Simulation summary

1. monoclinic Cu2GeO3 (Cc): GGA-PBEsol formation energy -0.88 eV/atom
2. Hf2CoCu (P4/mmm): PET-OMat-S (machine-learned potential) mean atomic volume 16.3 Å³/atom